Simulation summary

| Crystal | Symmetry | System | Theory | Remark | Result |
|---|---|---|---|---|---|
| In3Se4 | R-3m | -3.6% uniaxial strain along [1-100] | r2SCAN+D3(BJ) | - | volume 24.8 Å³/atom |
| Ba2Ir2Al7In | P2/m | - | r2SCAN+D3(BJ) | doubtful: it includes the strain energy of another functional's geometry | energy of formation -0.50 eV/atom |
| TaWCo₆ intermetallic | #107 | - | DFT-PBEsol | - | reflectance at 589 nm 65.55 %; refractive index at 589 nm 4.746; extinction coefficient at 589 nm 4.700; refractive index at 193 nm 1.041; extinction coefficient at 193 nm 2.456 |
| Zn₄Cu₃ intermetallic | #139 | +3% [110] uniaxial strain | DFT-PBEsol | - | density of states within about 0.2 eV of the Fermi level 0.229 states/eV per atom; uniaxial stress, positive in tension 3.374 GPa |
| cesium potassium selenide (CsKSe) | #129 | fixed CsTlSe cell | rMS-RPBEl | - | onset of strong absorption (10 per μm) 3.589 eV; reflectance at 589 nm 11.39 %; refractive index at 589 nm 2.019; extinction coefficient at 589 nm 0.000; refractive index at 193 nm 1.233; extinction coefficient at 193 nm 0.968 |
| HfRuRhIn intermetallic | #131 | - | RPA@r2SCAN | - | energy relative to the F-43m order 2.212 meV/atom |
| strontium platinum nickel oxide (Sr₂PtNiO₆) | #148 | - | PBEsol+DMFT | - | largest lasting moment of a d shell in the paramagnet 0.255 μB; largest instantaneous moment of a d shell 1.284 μB |
| barium strontium calcium telluride (BaSrCa₂Te₈) | #89 | - | SevenNet-l3i5 (machine-learned potential) | - | energy of formation -1.14 eV/atom |
| Ca₂LaInCu₂Se₆ | #6 | - | SevenNet-l3i5 (machine-learned potential) | - | lowest optical phonon at the zone centre (negative if imaginary) 42.29 cm⁻¹ |
| SeOH₂ | #29 | at a pressure of 6 GPa | HSE06+D3 | - | lattice constant a 4.055 Å; lattice constant b 6.593 Å; lattice constant c 5.989 Å; density 4.023 g/cm³; mean distance to the nearest neighbour 1.235 Å; shortest distance from Se to its first shell of neighbours 1.482 Å |
| vanadium tungsten carbide (V₂WC₂) | #36 | - | TPSS | - | density of states within about 0.2 eV of the Fermi level 0.546 states/eV per atom |
| Hf₂CTe | #194 | - | DFT (LDA) | - | energy of formation -0.96 eV/atom |